Computed values

| formula | space group | functional | formation energy [eV/atom] |
|---|---|---|---|
| Rb3Ce(BO3)2 | P-3m1, #164 | r2SCAN+U | -2.70 |
| V2W3Mo | C2/m, #12 | r²SCAN | -0.08 |
| TiRh5Ga4 | P4/mmm, #123 | r²SCAN | -0.76 |
| SrCaZnGa | Amm2, #38 | r²SCAN | -0.34 |
| Ta2RhTe6 | C2/m, #12 | r2SCAN+rVV10 | -0.39 |
| K2Na2ThO4 | C2/m, #12 | r²SCAN | -2.32 |
| Chevrel-phase MgMo3Se4 | P-1, #2 | r²SCAN | -0.79 |
| EuFe2Si2 | I4/mmm, #139 | r²SCAN | -0.39 |